DFT results

Calculations on a neutral Zn vacancy in B2 AuZn (Pm-3m) (32-atom cell, Au-rich) with MACE-MPA-0 (machine-learned potential) yield a formation energy of 0.1 eV.

With MACE-MPA-0 (machine-learned potential), we obtain for a neutral Fe-on-Ni antisite (next to 4 Fe, 4 Ni and 4 Zn) in Fe2Ni3Zn (Pmmm) (36-atom cell, from the pure elements) a formation energy of 0.4 eV.

With PBEsol, we obtain for a neutral missing Ta atom in TaNbC2 (P4/mmm, tetragonal) (32-atom cell, from the pure elements) a formation energy of 5.0 eV.

With PBEsol, we obtain for a neutral missing Ge atom (site 2 of 6) in Si7CGe6 (P1, triclinic) (28-atom cell, from the pure elements) (remark: doubtful: it includes the strain energy of another functional's geometry) a formation energy of 1.9 eV.

With PET-OMat-S (machine-learned potential), we obtain for a neutral missing Ti atom in HfZrTiN3 (P3m1, trigonal) (24-atom cell, from the pure elements) a formation energy of 2.9 eV.

Calculations on a neutral Ti antisite on the vanadium site in Ti3V2Si3 (P6_3/mcm, hexagonal) (32-atom cell, from the pure elements) with MACE-MPA-0 (machine-learned potential) yield a formation energy of -0.1 eV.

With LDA, we obtain for a neutral P antisite on the S site in boron thiophosphate (BPS4) (I222, orthorhombic) (under +2.4% of biaxial strain in the (001) plane, 36-atom cell, from the pure elements) (remark: doubtful: it includes the strain energy of another functional's geometry) a formation energy of 1.9 eV.

Calculations on a neutral Al interstitial in AlAs (I-4m2) (under -1% of biaxial strain in the (001) plane, 32-atom cell, Al-rich) with PBEsol yield a formation energy of 3.3 eV.

Calculations on a neutral missing N atom (site 1 of 8) in Y2ScAlN4 (R3m, rhombohedral) (48-atom cell, from the pure elements) with PBE yield a formation energy of 3.3 eV.

With r2SCAN, we obtain for a neutral missing Ta atom in Ti2TaVSi4 (Pmm2, orthorhombic) (32-atom cell, from the pure elements) a formation energy of 1.6 eV.

With r2SCAN, we obtain for a neutral vacancy (site 2 of 8) in rubidium (Rb) (P1, triclinic) (24-atom cell, from the pure elements) (remark: doubtful: it includes the strain energy of another functional's geometry) a formation energy of 0.2 eV.

Calculations on neutral O at an interstitial site in Hf2Se3Te (P2_1/m, monoclinic) (24-atom cell, from the pure elements) with PBE (remark: doubtful: it includes the strain energy of another functional's geometry) yield a formation energy of -1.9 eV.